DFT results

A thallium dopant on an indium site (site 2 of 3) in Ba2Pd3AgIn4 [C222, orthorhombic] (1 in 12) was studied in PET-OMAD-S (machine-learned potential), where its ΔE_sub equals 0.41 eV.

A zirconium dopant on a tantalum site in TiTaCo2Al4 [P4mm, tetragonal] (1 in 4) was studied in SevenNet-l3i5 (machine-learned potential) (remark: doubtful: it relaxed to a cell whose proportions differ from the given one's by over 8%), where its ΔE_sub equals -0.15 eV.

Within optB88-vdW, a platinum dopant on an arsenic site (6-fold site) in monoclinic As2Te3 (1 in 12) (remark: doubtful: it includes the strain energy of another functional's geometry) is found to have a ΔE_sub of -0.41 eV.

Within HSE06, an antimony dopant on a silicon site in MgCu2SiS4 [I-42m, tetragonal] (1 in 4) (remark: doubtful: it includes the strain energy of another functional's geometry) is found to have a ΔE_sub of 3.04 eV.